{"compound": "N vacancy near the SiO₂/GaN interface, polar faces of GaN", "system": "5.9 Å deep in GaN from interface 2, the N-polar (0001̄) face of GaN in contact with SiO₂, 4-fold Ga coordinated", "method": "HSE06", "remark": "one site in one model; a metastable level; not converged with the cell's size; this method missed its lab check", "vertical level above valence band of GaN (charge +3 to +2) [eV]": 1.50, "relaxation energy after the vertical transition (charge +3 to +2) [eV]": 0.95, "vertical level above valence band of GaN (charge +2 to +3) [eV]": -0.30, "relaxation energy after the vertical transition (charge +2 to +3) [eV]": 0.85, "mass-weighted displacement ΔQ between the charge states (+3/+2) [amu^½ Å]": 4.1}
{"compound": "an N vacancy near the interface of Si3N4 on GaN(1-100)", "system": "3.5 Å into the amorphous Si3N4 from interface 2, at a site bonded to 3 Si", "method": "HSE06", "remark": "one site in one model; a metastable level; the defect moves or rebonds away from this site; this method missed its lab check; includes rebonding", "vertical level above valence band of GaN (charge 0 to -1) [eV]": 4.00, "relaxation energy after the vertical transition (charge 0 to -1) [eV]": 1.21, "vertical level above valence band of GaN (charge -1 to 0) [eV]": 1.02, "relaxation energy after the vertical transition (charge -1 to 0) [eV]": 1.77, "mass-weighted displacement ΔQ between the charge states (0/-1) [amu^½ Å]": 7.6}